Calculated properties

Q: What does r²SCAN give for a neutral selenium vacancy (V_Se) in Chevrel-phase Mo6YSe8 (Se-rich)?
A: The formation enthalpy is 3.01 eV.

Task: estimate the r²SCAN+rVV10 result for the (211) surface of Ba2HfTiO6 in Fm-3m.
Answer: surface formation energy 1.52 J/m^2

Task: estimate the r²SCAN result for Au11Mn3 in C2/m.
Answer: incompressibility 142 GPa

Task: estimate the r²SCAN+rVV10 result for MoIn31Te16Se32 in Cm.
Answer: G-modulus 11 GPa and Young modulus 28 GPa

Q: What does r²SCAN give for the (311) surface of η-Fe3Nb3N in Fd-3m?
A: The surface formation energy is 2.77 J/m^2.

Q: What does PBEsol give for Hf23GaN12 in Pmm2?
A: The theoretical density is 13.30 g/cc, the energy above the convex hull of competing phases is 115 meV per atom and the N(EF) is 0.43 per eV per atom.

Task: estimate the r²SCAN result for CsCl-type CoSc.
Answer: theoretical density 5.58 g/cc, energy above the convex hull of competing phases -78 meV per atom, cohesive energy 4.67 eV atom⁻¹ and N(EF) 0.29 per eV per atom

Task: estimate the r²SCAN result for Mn6Co5In in Cmmm.
Answer: net magnetic moment μ 2.31 μ_B/atom